1. CoCs₂O₃ (Cmce): r2SCAN+U bulk-to-shear modulus ratio 2.14, longitudinal sound velocity 3.28 km s⁻¹, shear wave velocity 1.76 km s⁻¹, average elastic wave velocity vm 1.96 km s⁻¹, ΘD 209 K, minimal lattice thermal conductivity (k_min) 0.49 W/mK
2. CoZr₃Si₃ (C2/m): DFT-r2SCAN (remark: metallic, and in good metals electrons carry most of the heat) bulk-to-shear modulus ratio 1.52, longitudinal sound velocity 6.99 km s⁻¹, shear wave velocity 4.14 km s⁻¹, average elastic wave velocity vm 4.58 km s⁻¹, ΘD 536 K, minimal lattice thermal conductivity (k_min) 1.3 W/mK
3. GaRu₄Mn₂Ge (R3̄m): DFT-r2SCAN (remark: metallic, and in good metals electrons carry most of the heat) bulk-to-shear modulus ratio 1.76, longitudinal sound velocity 6.29 km s⁻¹, shear wave velocity 3.57 km s⁻¹, average elastic wave velocity vm 3.97 km s⁻¹, ΘD 500 K, minimal lattice thermal conductivity (k_min) 1.3 W/mK
4. TiYSi₃ (P6₃/mmc): DFT-r2SCAN (remark: metallic, and in good metals electrons carry most of the heat) bulk-to-shear modulus ratio 1.69, longitudinal sound velocity 7.00 km s⁻¹, shear wave velocity 4.03 km s⁻¹, average elastic wave velocity vm 4.47 km s⁻¹, ΘD 507 K, minimal lattice thermal conductivity (k_min) 1.2 W/mK
5. ordered AlSb₀.₅P₀.₅ (P4̄m2): r2SCAN+rVV10 bulk-to-shear modulus ratio 1.78, longitudinal sound velocity 5.97 km s⁻¹, shear wave velocity 3.38 km s⁻¹, average elastic wave velocity vm 3.76 km s⁻¹, ΘD 386 K, minimal lattice thermal conductivity (k_min) 0.84 W/mK
6. Ni4Ga3Al (P4/mmm): DFT-r2SCAN (remark: metallic, and in good metals electrons carry most of the heat) bulk-to-shear modulus ratio 3.04, longitudinal sound velocity 5.58 km s⁻¹, shear wave velocity 2.67 km s⁻¹, average elastic wave velocity vm 3.00 km s⁻¹, ΘD 391 K, minimal lattice thermal conductivity (k_min) 1.2 W/mK
7. Sn₂TiCa₂O₈ (C2/m): DFT-r2SCAN bulk-to-shear modulus ratio 2.32, longitudinal sound velocity 6.44 km s⁻¹, shear wave velocity 3.37 km s⁻¹, average elastic wave velocity vm 3.77 km s⁻¹, ΘD 473 K, minimal lattice thermal conductivity (k_min) 1.3 W/mK
8. AgAu2SnTe4 (I-42m): r2SCAN+rVV10 (remark: metallic, and in good metals electrons carry most of the heat) bulk-to-shear modulus ratio 4.69, longitudinal sound velocity 3.07 km s⁻¹, shear wave velocity 1.25 km s⁻¹, average elastic wave velocity vm 1.42 km s⁻¹, ΘD 133 K, minimal lattice thermal conductivity (k_min) 0.31 W/mK
9. TaNb5C6 (C2/m): DFT-r2SCAN (remark: metallic, and in good metals electrons carry most of the heat) bulk-to-shear modulus ratio 1.46, longitudinal sound velocity 8.28 km s⁻¹, shear wave velocity 4.96 km s⁻¹, average elastic wave velocity vm 5.48 km s⁻¹, ΘD 729 K, minimal lattice thermal conductivity (k_min) 2.0 W/mK
10. Ba2PtSn3 (Pmm2): DFT-r2SCAN (remark: metallic, and in good metals electrons carry most of the heat) bulk-to-shear modulus ratio 2.07, longitudinal sound velocity 3.21 km s⁻¹, shear wave velocity 1.74 km s⁻¹, average elastic wave velocity vm 1.94 km s⁻¹, ΘD 180 K, minimal lattice thermal conductivity (k_min) 0.36 W/mK
11. Mg2PdCu (P4/mmm): DFT-r2SCAN (remark: metallic, and in good metals electrons carry most of the heat) bulk-to-shear modulus ratio 2.56, longitudinal sound velocity 4.79 km s⁻¹, shear wave velocity 2.43 km s⁻¹, average elastic wave velocity vm 2.72 km s⁻¹, ΘD 325 K, minimal lattice thermal conductivity (k_min) 0.86 W/mK
12. Sc₂Rb₂As₂O (I4/mmm): r2SCAN+rVV10 bulk-to-shear modulus ratio 1.56, longitudinal sound velocity 4.27 km s⁻¹, shear wave velocity 2.51 km s⁻¹, average elastic wave velocity vm 2.78 km s⁻¹, ΘD 287 K, minimal lattice thermal conductivity (k_min) 0.62 W/mK
13. Cu3Ag (Pmmn): DFT-r2SCAN (remark: metallic, and in good metals electrons carry most of the heat) bulk-to-shear modulus ratio 3.74, longitudinal sound velocity 4.46 km s⁻¹, shear wave velocity 1.98 km s⁻¹, average elastic wave velocity vm 2.24 km s⁻¹, ΘD 283 K, minimal lattice thermal conductivity (k_min) 0.85 W/mK
14. BiSr₈Sb₅ (I4̄): r2SCAN+rVV10 (remark: metallic, and in good metals electrons carry most of the heat) bulk-to-shear modulus ratio 1.97, longitudinal sound velocity 3.43 km s⁻¹, shear wave velocity 1.89 km s⁻¹, average elastic wave velocity vm 2.10 km s⁻¹, ΘD 191 K, minimal lattice thermal conductivity (k_min) 0.37 W/mK
15. KSmHP3O10 (P-1): DFT-r2SCAN bulk-to-shear modulus ratio 1.58, longitudinal sound velocity 4.70 km s⁻¹, shear wave velocity 2.75 km s⁻¹, average elastic wave velocity vm 3.05 km s⁻¹, ΘD 385 K, minimal lattice thermal conductivity (k_min) 1.0 W/mK
16. Pd₃ZrSr₂As₄ (P4̄m2): DFT-r2SCAN (remark: metallic, and in good metals electrons carry most of the heat) bulk-to-shear modulus ratio 2.83, longitudinal sound velocity 4.26 km s⁻¹, shear wave velocity 2.09 km s⁻¹, average elastic wave velocity vm 2.34 km s⁻¹, ΘD 253 K, minimal lattice thermal conductivity (k_min) 0.62 W/mK